{"compound": "parallel bilayer of MoSi2N4 in AbBcBbA AbBcBbA stacking", "system": "out-of-plane pressure of 2 GPa, stacking labeled bottom to top, anions in uppercase", "method": "LDA", "remark": "not checked against measurements", "energy (enthalpy) relative to AbBcBbA BcCaCcB stacking [meV per unit cell]": 88.41, "interlayer spacing between the facing atomic planes [Å]": 3.278}